r²SCAN run on Au3Be2Cu6Zn4 (space group #71) finished: calculated VBM–CBM gap = 0.00 eV
HSE06 run on CsHf4O7N (space group Cm) finished: calculated VBM–CBM gap = 5.02 eV